HISS predicts that V2MoTe6 (C2/m) has a calculated band gap of 0.0 eV. GGA-PBEsol gives tetragonal Cu2SrO2 (I41/amd, No. 141) a lowest optical phonon at the zone centre (negative if imaginary) of 51.95 cm⁻¹.